First-principles data

* Sc2HfZr6 (C2/m): r2SCAN energy above the hull (EAH) 66 meV atom⁻¹
* Fe3Ga2 (C2/m): r2SCAN energy above the hull (EAH) 46 meV atom⁻¹, atomization energy per atom 4.01 eV/atom, electronic density of states at the Fermi level N(EF) 0.47 per eV per atom, bare electronic specific heat coefficient γ 5.55 mJ/(mol K²), density ρ 8.05 g/cm³
* Y6IO12 (R-3): r2SCAN energy above the hull (EAH) 12 meV atom⁻¹, atomization energy per atom 6.33 eV/atom, density ρ 5.40 g/cm³, E_form (SOC) -3.165 eV/atom
* Rb2N2F (C2/m): r2SCAN energy above the hull (EAH) 27 meV atom⁻¹
* Ba4PtCuZn2 (Amm2): r2SCAN+rVV10 energy above the hull (EAH) 18 meV atom⁻¹, atomization energy per atom 3.16 eV/atom, electronic density of states at the Fermi level N(EF) 0.77 per eV per atom, bare electronic specific heat coefficient γ 14.56 mJ/(mol K²), density ρ 5.33 g/cm³
* ZrZnIn (Cmmm): r2SCAN energy above the hull (EAH) 28 meV atom⁻¹
* Ba3PtN (P21/m): r2SCAN+rVV10 energy above the hull (EAH) 119 meV atom⁻¹, atomization energy per atom 4.12 eV/atom, electronic density of states at the Fermi level N(EF) 0.13 per eV per atom, bare electronic specific heat coefficient γ 1.55 mJ/(mol K²), density ρ 5.62 g/cm³
* Nb3Mn7FeIn (P3m1): r2SCAN energy above the hull (EAH) 51 meV atom⁻¹
* Nb5Mn3 (P4/mmm): r2SCAN energy above the hull (EAH) 87 meV atom⁻¹
* Mo2SbO8 (C2/m): r2SCAN+U+rVV10 energy above the hull (EAH) 107 meV atom⁻¹, density ρ 5.32 g/cm³, E_form (SOC) -1.697 eV/atom
* Ba6IrS2Br3 (C2/m): r2SCAN+rVV10 energy above the hull (EAH) 11 meV atom⁻¹
* Sr2Cu(AsO4)2 (C2/m): r2SCAN+U energy above the hull (EAH) 9 meV atom⁻¹